| compound | symmetry | method | result |
|---|---|---|---|
| Cs2Th(AsO4)2 | I41/amd | r2SCAN | avg. Bader charge (Cs) 0.90 e; avg. Bader charge (Th) 2.91 e; avg. Bader charge (As) 2.81 e; avg. Bader charge (O) -1.29 e |
| FeCoRh2 | I-4m2 | r2SCAN | avg. Bader charge (Fe) 0.62 e; avg. Bader charge (Co) 0.30 e; avg. Bader charge (Rh) -0.46 e |
| trigonal F<sub>9</sub>Hg<sub>2</sub>Tl<sub>3</sub>Zn | P-3m1 | r2SCAN | avg. Bader charge (Tl) 0.90 e; avg. Bader charge (Hg) 1.31 e; avg. Bader charge (Zn) 1.53 e; avg. Bader charge (F) -0.76 e |
| orthorhombic Ag<sub>4</sub>SeTe | Amm2 | r2SCAN | avg. Bader charge (Ag) 0.24 e; avg. Bader charge (Te) -0.36 e; avg. Bader charge (Se) -0.61 e |
| monoclinic Ag<sub>2</sub>Ba<sub>6</sub>Cu | P2<sub>1</sub>/c | r2SCAN | avg. Bader charge (Ba) 0.78 e; avg. Bader charge (Cu) -1.45 e; avg. Bader charge (Ag) -1.62 e |
| hexagonal GdPtSn | P-62m | r2SCAN | avg. Bader charge (Gd) 1.61 e; avg. Bader charge (Pt) -1.67 e; avg. Bader charge (Sn) 0.06 e |
| tetragonal AgBaCa<sub>2</sub> | P4/mmm | r2SCAN | avg. Bader charge (Ba) 0.41 e; avg. Bader charge (Ca) 0.73 e; avg. Bader charge (Ag) -1.88 e |
| KSrUBr6 | P-31c | r2SCAN+U | avg. Bader charge (K) 0.87 e; avg. Bader charge (Sr) 1.60 e; avg. Bader charge (U) 2.03 e; avg. Bader charge (Br) -0.75 e |
| monoclinic Cl<sub>4</sub>FeKLi | P2<sub>1</sub> | r2SCAN+U+rVV10 | avg. Bader charge (K) 0.87 e; avg. Bader charge (Li) 0.91 e; avg. Bader charge (Fe) 1.35 e; avg. Bader charge (Cl) -0.78 e |
| ZnInF3 | Pm-3m | r2SCAN | avg. Bader charge (Zn) 1.51 e; avg. Bader charge (In) 0.96 e; avg. Bader charge (F) -0.82 e |
| monoclinic P<sub>2</sub>Ta<sub>2</sub>V<sub>3</sub> | C2/m | r2SCAN | avg. Bader charge (Ta) 0.79 e; avg. Bader charge (V) 0.67 e; avg. Bader charge (P) -1.79 e |
| tetragonal Au<sub>2</sub>InTe<sub>4</sub> | I4<sub>1</sub>/amd | r2SCAN+rVV10 | avg. Bader charge (Au) -0.18 e; avg. Bader charge (In) 0.72 e; avg. Bader charge (Te) -0.09 e |
| rhombohedral Bi<sub>2</sub>CaHf | R3m | r2SCAN+rVV10 | avg. Bader charge (Ca) 1.38 e; avg. Bader charge (Hf) 1.54 e; avg. Bader charge (Bi) -1.46 e |
| monoclinic Al<sub>3</sub>C<sub>3</sub>Cr<sub>4</sub>Sc<sub>2</sub> | C2/c | r2SCAN | avg. Bader charge (Sc) 1.61 e; avg. Bader charge (Cr) 0.68 e; avg. Bader charge (Al) -0.31 e; avg. Bader charge (C) -1.67 e |
| orthorhombic GaMgPd<sub>3</sub> | Cmcm | r2SCAN | avg. Bader charge (Mg) 1.61 e; avg. Bader charge (Pd) -0.69 e; avg. Bader charge (Ga) 0.45 e |
| cubic Cr<sub>4</sub>CuNiSe<sub>8</sub> | F-43m | r2SCAN | avg. Bader charge (Cu) 0.49 e; avg. Bader charge (Ni) 0.60 e; avg. Bader charge (Cr) 1.24 e; avg. Bader charge (Se) -0.76 e |
| trigonal Al<sub>2</sub>Fr<sub>2</sub>O<sub>7</sub>Sb<sub>2</sub> | P-3m1 | r2SCAN | avg. Bader charge (Fr) 0.88 e; avg. Bader charge (Al) 2.57 e; avg. Bader charge (Sb) 1.86 e; avg. Bader charge (O) -1.51 e |
| Cs2Mn3S4 | Ibam | r2SCAN+rVV10 | avg. Bader charge (Cs) 0.80 e; avg. Bader charge (Mn) 1.13 e; avg. Bader charge (S) -1.25 e |
| orthorhombic MoNd<sub>2</sub>O<sub>12</sub>Te<sub>3</sub> | Pnma | r2SCAN+rVV10 | avg. Bader charge (Nd) 2.30 e; avg. Bader charge (Mo) 2.72 e; avg. Bader charge (Te) 2.41 e; avg. Bader charge (O) -1.21 e |
| orthorhombic LiNaTe | Pnma | r2SCAN+rVV10 | avg. Bader charge (Na) 0.84 e; avg. Bader charge (Li) 0.87 e; avg. Bader charge (Te) -1.71 e |
| cubic BiTi<sub>3</sub> | Pm-3n | r2SCAN | avg. Bader charge (Ti) 0.54 e; avg. Bader charge (Bi) -1.63 e |
| orthorhombic Br<sub>2</sub>LuS<sub>2</sub>Sc | Pmm2 | r2SCAN+rVV10 | avg. Bader charge (Lu) 2.00 e; avg. Bader charge (Sc) 1.91 e; avg. Bader charge (S) -1.29 e; avg. Bader charge (Br) -0.67 e |
| tetragonal AuNb<sub>2</sub>Ni | P4/mmm | r2SCAN | avg. Bader charge (Nb) 0.87 e; avg. Bader charge (Ni) -0.42 e; avg. Bader charge (Au) -1.32 e |
| Pd2Pt5Sn | Pbam | r2SCAN | avg. Bader charge (Pd) 0.01 e; avg. Bader charge (Pt) -0.24 e; avg. Bader charge (Sn) 1.17 e |